First-principles data

compound & system & theory & remark & quadrupole coupling C_Q of ¹⁷O [MHz] & field-gradient asymmetry η \\
\hline
amorphous InGaZnO4 of low density (5.24 g/cm³) & O atom (bonded to 2 In and 2 Zn; 3.75 Å from the defect) at interstitial H (charge +1; as a hydroxyl; nearest metals In at 2.8 Å, Zn at 2.9 Å, In at 3.0 Å, Zn at 3.0 Å and In at 3.1 Å) & DFT-r2SCAN & such values missed their lab check; a learned potential made the glass; includes a lasting rearrangement of the glass & 3.06 & 0.56 \\